Calculated properties

CuAlSnSe4 (space group I-4), +2% biaxial strain in the (001) plane / PBEsol / lowest optical phonon at the zone centre (negative if imaginary): 63.88 cm⁻¹
ordered CdS0.25Se0.25Te0.5 (space group No. 160) / HSE06 / lowest optical phonon at the zone centre (negative if imaginary): 25.85 cm⁻¹
Ga4N2PSb (space group No. 8) / r2SCAN / lowest optical phonon at the zone centre (negative if imaginary): 73.60 cm⁻¹
BeCdSi2As4 (space group I-4), -2.25% uniaxial strain along [001] / r2SCAN / lowest optical phonon at the zone centre (negative if imaginary): 77.64 cm⁻¹
Ti2NiAl3 (space group No. 166) / PBEsol / lowest optical phonon at the zone centre (negative if imaginary): 114.4 cm⁻¹
Li3BN2 (space group No. 136), P = 15 GPa / HSE06 / lowest optical phonon at the zone centre (negative if imaginary): 119.8 cm⁻¹
Ca6HfO8 (space group No. 225) / r2SCAN / lowest optical phonon at the zone centre (negative if imaginary): 121.5 cm⁻¹ / mean lattice thermal conductivity at 300 K: 7.820 W/(m K) / mean lattice thermal conductivity at 300 K with a single isotope of each element: 7.885 W/(m K)
MgScV2N (space group No. 123) / PBEsol / lowest optical phonon at the zone centre (negative if imaginary): 149.5 cm⁻¹